{"compound": "gas-phase reaction ReCl(CO)5 → Re(CO)5 + Cl", "method": "ωB97M(2)//PBE0-D3(BJ)", "bond dissociation enthalpy at 298 K [kJ/mol]": 368.4}
{"compound": "gaseous BH(NH2)", "system": "name: amidohydridoboron", "method": "ωB97X-D3(BJ)", "zero-point energy [eV]": 0.998, "lowest harmonic wavenumber [cm-1]": 609, "highest harmonic wavenumber [cm-1]": 3676}